DFT results

glassy TiSi₂O₆, one He atom, at one cell's bottleneck, in a ring of 2 Ti, 4 Si and 6 O atoms, centred 2 Å from the nearest atom of the undisturbed glass, closest contact He to O 2.32 Å; r2SCAN+rVV10 (remark: not checked against measurements; a learned potential made the glass; counted from a lower form of the glass); migration energy Em (deepest site to the peak of the lowest-barrier path across the glass) 0.31 eV